{"compound": "a 2-atom Al cluster on α-cristobalite SiO2(101) with 4.9 single silanols per nm²", "system": "unreacted with the surface", "method": "rev-vdW-DF2", "remark": "the same calculation in r2SCAN+rVV10 missed its lab check", "energy of the heaped or upright form less the flat-lying form [eV]": 0.12}
{"compound": "Mo(110) with a 0.5 ML p(2×1) O overlayer in threefold hollow sites", "system": "reaction H2O → OH* + H* (dissociative adsorption), surface cell area 1.12 nm²", "method": "r2SCAN+rVV10", "change in activation energy on including ZPE, with the adsorbed state as the initial state [eV]": -0.12, "change in the transition-state energy on including ZPE, versus separated reactants [eV]": -0.03, "ZPE contribution to the adsorption energy of the precursor state before reaction [eV]": 0.09, "ZPE(product) − ZPE(separated reactants) [eV]": 0.08}
{"compound": "clean MgO(100) slab", "system": "reaction Mg* + AlCl3(g) → [1 Al in Mg's place, with 1 Cl adsorbed]* + MgCl2(g) at a top Mg atom (originally bonded to 5 O), surface unit cell of 1.41 nm²", "method": "rev-vdW-DF2//r2SCAN+rVV10", "remark": "not checked against measurements", "reaction energy of the conversion [eV]": -0.59}
{"compound": "polar o-Hf₀.₅Zr₀.₅O₂ with 3.12% of the cations replaced by Ca and 1.56% of the O sites left vacant as compensation", "system": "Zr₁₆Hf₁₅CaO₆₃ SQS (one configuration), (001) film strained biaxially by +3%, collective polarization reversal, anions crossing the cation planes, Pbcm-mediated", "method": "HSE06 on r2SCAN+rVV10 geometries", "calculated Eg (at the transition state) [eV]": 4.44}
{"compound": "bare Ru(0001)", "system": "O atom (bonded to H and Si, and to Ru of the surface) of intact adsorbed SiMe3(OH), coverage 0.99 per nm²", "method": "PBEsol ΔSCF on r2SCAN+rVV10 geometries", "remark": "its lab check passed, but had no case like this", "binding energy of the O 1s photoemission line (zero at the Fermi level, calibrated using one measured line) [eV]": 532.34}
{"compound": "C in place of one Si atom 0.3 Å below the Si-terminated C49-TiSi2(021) surface", "system": "axes a < c < b, C relaxes off the site", "method": "BEEF-vdW on rescaled rev-vdW-DF2 geometries", "remark": "the same calculation in rev-vdW-DF2 missed its lab check on pure metals; the real surface would probably be partly covered by its own adatoms", "substitution energy E_subst with CH₄ gas minus 2 H₂ as the C source and solid Si as the Si sink [eV]": 2.86, "energy of segregation from the corresponding site 5.1 Å deep to this site (negative if favorable) [eV]": -1.36}
{"compound": "amorphous mixed oxide of indium, gallium and zinc in the atomic proportions 1:3:2", "system": "Ga atom (bonded to 4 O at 1.80 to 1.88 Å) (the higher in coupling of 2 such), quenched structure 4, no defects", "method": "LAK on r2SCAN geometries", "remark": "such values missed their lab check; a learned potential made the glass", "quadrupole interaction constant C_Q of the ⁷¹Ga nucleus [MHz]": 16.5}
{"compound": "Rh_3 on single-layer MoSe₂", "system": "lowest-energy structure found, unreacted with the surface", "method": "r2SCAN+rVV10", "remark": "this method missed its lab check; rests on an intact structure that is metastable against reacting with the surface", "per-atom dissociation energy of the supported cluster into isolated adatoms [eV]": 0.46, "reaction energy for cluster(N) → cluster(N−1) + isolated adatom, all adsorbed [eV]": 0.84, "E_f/atom, referenced to the bulk metal [eV]": 2.64, "binding energy per atom relative to free atoms (positive = bound) [eV]": 3.14}
{"compound": "monoclinic HfO₂", "space_group": "P2₁/c, no. 14", "system": "substitutional S impurity at the O site, at the O site with 3 Hf neighbors (average distance 2.08 Å), spin moment 1 μB in the +3 charge state and 0 μB in the +2 charge state", "method": "DFT-r2SCAN", "remark": "it has rearranged away from the named sites; one charge is never the lowest (negative U); from an extrapolated curve; such barriers missed their lab check, and real ones can be far lower", "nonradiative electron capture barrier in the Marcus approximation, charge state +3 before capture [eV]": 2.46}
{"compound": "Cl-terminated Si(100)-(2×1) (one Cl per dimer atom)", "system": "etch step (*Si)2(*SiCl)SiCl + H2O(g) → (*Si)2SiCl(OH) + *SiHCl (H2O breaking the Si-Si dimer bond), 1.18 nm² supercell", "method": "transition-state theory on RPBE//r2SCAN+rVV10", "remark": "r2SCAN+rVV10 missed its lab check on barriers", "decadic logarithm of the barrier-crossing frequency per vacant site in s⁻¹ from the gas at 1 Torr and 25 °C": -30.3, "decadic logarithm of the barrier-crossing frequency per vacant site in s⁻¹ from the gas at 1 Torr and 250 °C": -16.4, "decadic logarithm of the barrier-crossing frequency per vacant site in s⁻¹ from the gas at 1 Torr and 600 °C": -8.8}
{"compound": "monoclinic Ga₂O₃", "system": "Ga-site vacancy adjacent to a substitutional F impurity at the O site, lowest-energy configuration for each charge state", "method": "DFT-HSE06", "remark": "not checked against measurements", "relaxation volume of the defect with charge -1, electron chemical potential at the VBM [Å³]": -3.1, "relaxation volume in charge state -1 with the Fermi level at the conduction band minimum [Å³]": -10.5}
{"compound": "a single Cu adatom on Cu(111) with W in a quarter of its top layer", "method": "transition-state theory on r2SCAN+rVV10 with PBEsol's prefactor", "remark": "not checked against measurements; the added element's arrangement is assumed; only a scale, as the barrier is under 3 kT", "per-path rate constant for hopping in the lowest-barrier direction at 400 °C [s⁻¹]": 1.6e+11}
{"compound": "HfO₂ over a SiO₂ interfacial layer on Si(110)", "system": "Si dangling bond (backed by three Si, a centre of the Pb family) near the interface, 0.8 Å below the upper SiO₂/Si(110) interface (interface 1), in the Si", "method": "TASK", "remark": "one site in one model; shallow levels aren't counted", "thermodynamically stable charge state with the Fermi level at the Si valence band maximum [e]": 0.00, "defect charge state with the Fermi level at the Si conduction band edge [e]": -1}
{"compound": "Ga-doped 3C-SiC (F-43m, 4.5×10²⁰ cm⁻³, 0.926% of C sites substituted)", "system": "periodic dopants in charge state q = 0, undoped lattice parameters from r2SCAN", "method": "DFT-r2SCAN", "remark": "not checked against measurements", "mean lattice strain Δa/a on cell relaxation [%]": 0.249, "dopant lattice expansion coefficient β = (Δa/a)/N [Å³]": 5.56, "calculated band gap change due to dopant-induced lattice strain alone [eV]": 0.005}
{"compound": "amorphous hydrogenated silicon carbonitride (a-SiCN:H) containing 39 at.% hydrogen (Si₃₆N₂₂C₂₈H₅₄ model)", "system": "reaction Si-CH3 + HCl → Si-Cl + CH4 of one molecule with one Si-CH3 bond, at one 1.87 Å bond picked as typical, with the attacked Si bonded to 4 C, and the leaving C to 3 H and 1 Si at angles of 111°, 111° and 112° to the bond, at the transition state", "method": "r2SCAN+rVV10", "remark": "the glass is a bond-switching model; a higher saddle may lie on the way", "imaginary-mode wavenumber with the rest of the host held rigid [cm-1]": 383, "r(Si_attacked–C_leaving) [Å]": 2.15, "Si–Cl_mol distance at the attacked Si [Å]": 3.76, "internuclear distance r from the transferred H to the Cl of the attacking molecule [Å]": 1.86, "C···H distance (leaving atom to transferred atom) [Å]": 1.24}
{"compound": "hydrogen interstitial (H_i) in amorphous In-Ga oxide with In:Ga = 2:1", "system": "site mean", "method": "DFT-HSE06", "remark": "a learned potential made the glass; not checked against measurements; leaves out levels buried in the valence band, so may be too shallow; some of its traps are shallow in r2SCAN, and may ionise in a larger cell", "filled Kohn-Sham defect level relative to the conduction band minimum (charge -1, as a hydroxyl beside two trapped electrons) [eV]": -0.80}
{"compound": "non-crystalline In-Ga oxide of metal composition In:Ga = 3:1", "system": "In atom (neighbours O at 2.05, 2.11, 2.12, 2.20, 2.23 and 2.27 Å; nearest metal Ga at 2.85 Å; 2.73 Å from the defect) at interstitial H (charge +1; as a hydroxyl; nearest metals In at 2.5 Å, In at 2.7 Å, In at 2.7 Å, In at 2.9 Å and In at 3.0 Å)", "method": "r2SCAN ΔSCF", "remark": "not checked against measurements; a learned potential made the glass; includes a lasting rearrangement of the glass; without the cell's charged background, about 0.2 eV higher per unit of positive charge", "XPS chemical shift ΔEb of the In 3d level relative to its mean in the defect-free film [eV]": -0.44}
{"compound": "SiH₃* ⟶ SiH₂* + H* dissociation on the mixed Ru/Si-terminated (110) facet of RuSi (CsCl type)", "method": "harmonic transition-state theory on r2SCAN+rVV10//rev-vdW-DF2", "remark": "the same calculation in rev-vdW-DF2 missed its lab check on barriers", "log10 k_fwd (s⁻¹) at 200 °C": 6.7, "log10 k_fwd (s⁻¹) at 300 °C": 7.9, "log10 k_fwd (s⁻¹) at 400 °C": 8.8, "log10 of the site-normalized backward rate constant in s⁻¹ at unit coverages, 300 °C": 10.3}
{"compound": "gas-phase dissociative ionization e⁻ + AsMe2Ph → AsMe2 + Ph⁺ + 2 e⁻", "method": "B2GP-PLYP-D3(BJ)//ωB97X-D3(BJ)", "remark": "not checked against measurements", "thermodynamic energy threshold E_thr at 0 K [eV]": 11.43}
{"compound": "Ga–As bond cleavage in Ga(OH)₂(H₂O)-AsH₂ (a cluster model of GaAs) by OH⁻ in aqueous solution", "system": "4 more waters included explicitly, 1 mol dm⁻³ etchant, proceeds by hydrolysis", "method": "r2SCAN-D4/SMD//B3LYP-D4", "remark": "this method missed its lab check; includes the metal's uptake of water; the metal may hold too few waters", "Gibbs free energy of association of the separated reactants into the reactant complex at 25 °C [kJ mol⁻¹]": -57.0, "Gibbs energy of the intermediate relative to the separated reactants (with the bond broken and no new group other than water on the metal, 25 °C) [kJ/mol]": 11.4, "relative free energy of the second transition structure (H transfer) at 25 °C, with the sum of the isolated reactants set to zero [kJ mol⁻¹]": 9.0, "ΔG of the product complex vs. separated reactants (25 °C) [kJ mol⁻¹]": -47.2}
{"compound": "a stack of α-In2Se3 (fourfold side up), α-In2Se3 (fourfold side down) and α-In2Se3 (fourfold side down) (bottom to top) in AcBbA BcCaB CaAbC stacking", "system": "sites lettered from the bottom, anions in capitals", "method": "rev-vdW-DF2", "remark": "not checked against measurements; rough, as the gap is nearly or fully closed; a negative gap means that bands overlap", "calculated Eg [eV]": -0.08}
{"compound": "a-Al₂O₃ with an OH site density of 7.2 sites/nm²", "system": "reaction MoO2Br2 → MoO2Br* + Br* at a full inhibitor layer of acetylacetone (enol) (bound by Hacac + OH* → C5H7O2* + H2O; 3.6 per nm²), less one molecule per cell,, 10 Pa gas pressure, 1.11 nm² cell", "method": "transition-state theory on r2SCAN+rVV10", "remark": "not checked against measurements; a product has no bond to the surface, and might desorb; from a constrained structure, not a true saddle; one patch of a glass that a learned potential made; the product can fall back, so it assumes a further step that takes 1 s; the slab has a lower form; with estimated vibrations", "log10 of the site-normalized net reaction rate in s⁻¹ at 250 °C, with competing channels neglected": -2.8, "log10 of the site-normalized net reaction rate in s⁻¹ at 400 °C, with competing channels neglected": -5.3, "log10 of the site-normalized net reaction rate in s⁻¹ at 550 °C, with competing channels neglected": -6.9}
{"compound": "CuAu-type InGaAs₂", "system": "migration of the Ni interstitial, an ordered alloy, path: the lowest for long-range travel, charge 0", "method": "DFT-r2SCAN", "remark": "a rival form or path lies close; not checked against measurements", "lowest eigenvalue of the saddle-point elastic dipole tensor relative to the orientation-averaged ground state (positive for lattice expansion) [eV]": -1.4, "intermediate principal value of the saddle-point elastic dipole tensor relative to the orientation-averaged ground state (positive = expansive) [eV]": -0.8, "ΔP_max, largest principal elastic dipole of the transition state after subtracting the orientation-averaged ground-state dipole (positive for dilatation of the crystal) [eV]": 1.1}
{"compound": "non-crystalline In-Zn oxide of metal composition In:Zn = 1:3", "system": "O atom (bonded to 2 In and 2 Zn; 3.87 Å from the defect) at an O vacancy holding two H (charge 0; as two H on metals; the missing O was bonded to 1 In and 3 Zn; nearest metals Zn at 1.9 Å, Zn at 2.1 Å, Zn at 2.2 Å, In at 2.3 Å and Zn at 3.0 Å)", "method": "DFT-r2SCAN", "remark": "not checked against measurements; a learned potential made the glass; with the core hole its sign may differ", "O 1s XPS binding energy shift (initial-state approximation) referenced to the mean of all O sites in the defect-free film [eV]": -0.34, "defect-induced initial-state shift in the O 1s binding energy of the same atom [eV]": 0.00}